SrPd₅ (101̄0) on a BaMoO₄ (001) substrate by r2SCAN+rVV10 (remark: this method failed a lab check: work of separation) => interfacial work of separation 0.822 J/m2